Computed values

Crystal & System & Theory & Remark & Result \\
\hline
rearranged configuration of the OH-covered amorphous Al₂O₃ surface after exchange of 5.4 OH groups per nm² for F & reaction OH(surface) + HF(g) → F(surface) + H2O(g), surface unit cell of 1.11 nm² & HSE06//r²SCAN+rVV10 & not checked against measurements; a rebuilt layer, which a real surface needn't reach; one patch of a glass that a learned potential made & ΔE_r averaged over coverage from 0 to this value -0.45 eV; coverage-averaged reaction energy, 3.6 nm⁻² → this coverage -0.26 eV \\
TiN(100) surface carrying 1.4 adsorbed oxygen atoms per nm², with no adsorbates beforehand & reaction 1/2 O2(g) → O(surface), surface unit cell of 0.71 nm² & RPBE//r²SCAN+rVV10 & not checked against measurements; a rebuilt layer, which a real surface needn't reach & ΔE_r averaged over coverage from 0 to this value -2.90 eV \\
AlN(10-10) surface carrying 8.6 adsorbed fluorine atoms per nm², with no adsorbates beforehand & reaction F(g) → F(surface), surface unit cell of 0.93 nm² & RPBE//r²SCAN+rVV10 & not checked against measurements; a rebuilt layer, which a real surface needn't reach & ΔE_r averaged over coverage from 0 to this value -4.90 eV \\
initially bare Mo(110), after adsorbing 4.8 F per nm² & reaction F(g) → F(surface), 0.84 nm² cell & RPBE//r²SCAN+rVV10 & r2SCAN+rVV10 missed its lab check & ΔE_r averaged over coverage from 0 to this value -4.66 eV \\
clean Ir(111) surface after uptake of 15.7 F atoms/nm² & reaction F(g) → F(surface), surface unit cell of 0.76 nm² & r²SCAN+rVV10 & this method missed its lab check & ΔE_r averaged over coverage from 0 to this value -3.48 eV \\
initially bare Si0.5Ge0.5(100), with buckled dimers (p(2×2)), after adsorbing 8.2 Br per nm² & reaction 1/2 Br2(g) → Br(surface), surface unit cell of 1.23 nm² & (RPA+rSE)@PBEsol//r²SCAN+rVV10 & r2SCAN+rVV10 missed its lab check on metals; a rebuilt layer, which a real surface needn't reach; one random arrangement of the alloy & ΔE_r averaged over coverage from 0 to this value -1.86 eV \\
2D MoS₂ (one monolayer thick) after swapping 8.6 S atoms per square nanometre for Cl & reaction S(surface) + 1/2 Cl2(g) → Cl(surface) + 1/2 S2(g), surface unit cell of 1.40 nm² & rev-vdW-DF2//r²SCAN+rVV10 & not checked against measurements; a rebuilt layer, which a real surface needn't reach & ΔE_r averaged over coverage from 0 to this value 1.21 eV \\
rearranged F-containing amorphous HfO₂ after replacement of 2.5 O/nm² with 2 F each & reaction O(surface) + F2(g) → 2 F(surface) + 1/2 O2(g), surface unit cell of 1.20 nm² & r²SCAN+rVV10 & not checked against measurements; a rebuilt layer, which a real surface needn't reach; one patch of a glass that a learned potential made; the slab may be too thin & ΔE_r averaged over coverage from 0 to this value -4.83 eV \\
reconstructed clean β-Ga₂O₃(010) surface after adsorption of 15.3 HCl molecules per nm² & reaction HCl(g) → HCl(surface, split or whole), surface unit cell of 1.37 nm² & rev-vdW-DF2//r²SCAN+rVV10 & not checked against measurements; a rebuilt layer, which a real surface needn't reach & ΔE_r averaged over coverage from 0 to this value -0.96 eV; coverage-averaged reaction energy, 10.2 nm⁻² → this coverage -0.17 eV \\
clean Cu(111) surface after uptake of 18.2 Br atoms/nm² & reaction 1/2 Br2(g) → Br(surface), surface unit cell of 0.66 nm² & r²SCAN+rVV10 & this method missed its lab check; a rebuilt layer, which a real surface needn't reach & ΔE_r averaged over coverage from 0 to this value -1.17 eV; coverage-averaged reaction energy, 13.7 nm⁻² → this coverage -0.54 eV \\
initially bare wurtzite ZnO(10-10) with 0.7 × 10¹⁴ O cm⁻² each replaced by 2 F & reaction O(surface) + F2(g) → 2 F(surface) + 1/2 O2(g), surface unit cell of 1.34 nm² & rev-vdW-DF2//r²SCAN+rVV10 & not checked against measurements & ΔE_r averaged over coverage from 0 to this value -4.46 eV \\
surface of amorphous InGaZnO₄, initially clean, on which O atoms at an areal density of 7.7 nm⁻² have each been replaced with 2 Cl & reaction O(surface) + Cl2(g) → 2 Cl(surface) + 1/2 O2(g), surface unit cell of 1.16 nm² & rev-vdW-DF2//r²SCAN+rVV10 & not checked against measurements; a rebuilt layer, which a real surface needn't reach; one patch of a glass that a learned potential made & ΔE_r averaged over coverage from 0 to this value -0.99 eV \\
initially bare Al(111), after adsorbing 1.2 H per nm² & reaction H(g) → H(surface), 0.83 nm² cell & r²SCAN+rVV10 & this method missed its lab check & ΔE_r averaged over coverage from 0 to this value -2.15 eV \\
a-Si₃N₄ with mixed NH₂/NH termination (restructured, 1.7 NH₂ groups/nm² exchanged for Cl) & reaction NH2(surface) + 1/2 Cl2(g) → Cl(surface) + 1/2 N2(g) + H2(g), surface unit cell of 1.16 nm² & HSE06//r²SCAN+rVV10 & not checked against measurements; its edge-sharing tetrahedra may be unusually reactive; one patch of a glass that a learned potential made & ΔE_r averaged over coverage from 0 to this value -0.35 eV \\
NH₂/NH₃-terminated GaN(0001) (3:1, one ligand on every top Ga) after NH₂-to-F exchange at 2.9 sites/nm² & reaction NH2(surface) + 1/2 F2(g) → F(surface) + 1/2 N2(g) + H2(g), surface unit cell of 1.05 nm² & rev-vdW-DF2//r²SCAN+rVV10 & not checked against measurements; the polar slab has an unscreened field & ΔE_r averaged over coverage from 0 to this value -2.97 eV \\
initially bare α-quartz SiO2(0001), closed by siloxane bridges, after replacing 4.9 O per nm² by 2 F each & reaction O(surface) + 2 HF(g) → 2 F(surface) + H2O(g), 1.44 nm² cell & rev-vdW-DF2//r²SCAN+rVV10 & not checked against measurements; a rebuilt layer, which a real surface needn't reach & ΔE_r averaged over coverage from 0 to this value -1.56 eV; coverage-averaged reaction energy, 3.5 nm⁻² → this coverage -1.55 eV \\
initially bare CoSi2(111), ending in a Si-Co-Si trilayer, after adsorbing 0.9 H per nm² & reaction 1/2 H2(g) → H(surface), surface unit cell of 1.10 nm² & r²SCAN+rVV10 & not checked against measurements & ΔE_r averaged over coverage from 0 to this value -0.61 eV \\
F-substituted α-MoO₃(010) (initially bare, 10.8 O replaced per nm², 2 F per replaced O) & reaction O(surface) + 2 HF(g) → 2 F(surface) + H2O(g), surface unit cell of 1.29 nm² & RPBE//r²SCAN+rVV10 & not checked against measurements; a rebuilt layer, which a real surface needn't reach; the slab may be too thin & ΔE_r averaged over coverage from 0 to this value -0.47 eV; coverage-averaged reaction energy, 7.0 nm⁻² → this coverage -0.19 eV \\
initially bare Pt(111), after adsorbing 7.5 I per nm² & reaction HI(g) → I(surface) + 1/2 H2(g), 0.80 nm² cell & RPBE//r²SCAN+rVV10 & r2SCAN+rVV10 missed its lab check; a rebuilt layer, which a real surface needn't reach; r2SCAN+rVV10's magnetism here may be an artefact & ΔE_r averaged over coverage from 0 to this value -0.61 eV \\
silicon (100)-(2×1) with a single hydrogen on each dimer atom, after adsorbing 3.4 HF per square nanometre & reaction HF(g) → HF(surface, split or whole), surface unit cell of 1.18 nm² & r²SCAN+rVV10 & this method missed its lab check on metals; a rebuilt layer, which a real surface needn't reach & ΔE_r averaged over coverage from 0 to this value -1.37 eV; coverage-averaged reaction energy, 2.5 nm⁻² → this coverage -1.35 eV \\
H-terminated Ge(111) surface, one H atop each top Ge atom, after I substitution of 0.8 H nm⁻² & reaction H(surface) + 1/2 I2(g) → I(surface) + 1/2 H2(g), surface unit cell of 1.25 nm² & r²SCAN+rVV10 & this method missed its lab check on metals & ΔE_r averaged over coverage from 0 to this value -1.12 eV \\
clean Ru(0001) surface after uptake of 1.3 S atoms/nm² & reaction H2S(g) → S(surface) + H2(g), surface unit cell of 0.76 nm² & RPBE//r²SCAN+rVV10 & r2SCAN+rVV10 missed its lab check & ΔE_r averaged over coverage from 0 to this value -2.16 eV \\
surface-fluorinated MgO(111) with an initial bridging F density of 13.1 nm⁻² and 2 additional F in place of each of 1.1 O per nm² & reaction O(surface) + F2(g) → 2 F(surface) + 1/2 O2(g), surface unit cell of 0.92 nm² & RPBE//r²SCAN+rVV10 & not checked against measurements; a rebuilt layer, which a real surface needn't reach & ΔE_r averaged over coverage from 0 to this value -3.52 eV \\
initially bare W(110), after adsorbing 14.2 F per nm² & reaction 1/2 F2(g) → F(surface), 0.85 nm² cell & rev-vdW-DF2//r²SCAN+rVV10 & r2SCAN+rVV10 missed its lab check & ΔE_r averaged over coverage from 0 to this value -3.85 eV; coverage-averaged reaction energy, 10.6 nm⁻² → this coverage -3.63 eV \\
hydroxylated anatase TiO₂(001), with 4.7 terminal OH per nm², after replacing 0.8 OH per nm² by F & reaction OH(surface) + 1/2 F2(g) → F(surface) + 1/2 O2(g) + 1/2 H2(g), surface unit cell of 1.28 nm² & RPBE//r²SCAN+rVV10 & not checked against measurements & ΔE_r averaged over coverage from 0 to this value -0.87 eV \\
(010) surface of NiSi (indexed in Pnma with b as the shortest axis), initially clean, following adsorption of 7.1 fluorine atoms per nm² & reaction F(g) → F(surface), surface unit cell of 1.13 nm² & rev-vdW-DF2//r²SCAN+rVV10 & not checked against measurements; a rebuilt layer, which a real surface needn't reach; the starting surface has a lower form & ΔE_r averaged over coverage from 0 to this value -5.35 eV \\
initially bare monoclinic ZrO2(-111), after replacing 1.5 O per nm² by 2 F each & reaction O(surface) + 2 HF(g) → 2 F(surface) + H2O(g), 1.33 nm² cell & HSE06//r²SCAN+rVV10 & not checked against measurements & ΔE_r averaged over coverage from 0 to this value -2.22 eV; coverage-averaged reaction energy, 0.8 nm⁻² → this coverage -2.16 eV \\
initially bare bixbyite In2O3(111), after replacing 5.1 O per nm² by 2 F each & reaction O(surface) + 2 HF(g) → 2 F(surface) + H2O(g), 1.78 nm² cell & rev-vdW-DF2//r²SCAN+rVV10 & not checked against measurements; a rebuilt layer, which a real surface needn't reach & ΔE_r averaged over coverage from 0 to this value -1.39 eV; coverage-averaged reaction energy, 3.4 nm⁻² → this coverage -1.13 eV \\
clean Rh(100) surface after uptake of 27.9 O atoms/nm² & reaction 1/2 O2(g) → O(surface), surface unit cell of 1.15 nm² & rev-vdW-DF2//r²SCAN+rVV10 & r2SCAN+rVV10 missed its lab check; a rebuilt layer, which a real surface needn't reach & ΔE_r averaged over coverage from 0 to this value -1.43 eV; coverage-averaged reaction energy, 20.9 nm⁻² → this coverage -1.44 eV \\
clean Au(100) surface after uptake of 5.9 Br atoms/nm² & reaction Br(g) → Br(surface), surface unit cell of 1.34 nm² & r²SCAN+rVV10 & this method missed its lab check & ΔE_r averaged over coverage from 0 to this value -2.64 eV \\
initially unpassivated, dimerized diamond (100) in the symmetric (2×1) structure, after adsorbing 7.9 oxygen atoms per nm² & reaction 1/2 O2(g) → O(surface), surface unit cell of 1.01 nm² & RPBE//r²SCAN+rVV10 & r2SCAN+rVV10 missed its lab check on metals; a rebuilt layer, which a real surface needn't reach; r2SCAN+rVV10's magnetism here may be an artefact & ΔE_r averaged over coverage from 0 to this value -2.38 eV; coverage-averaged reaction energy, 4.0 nm⁻² → this coverage -2.20 eV \\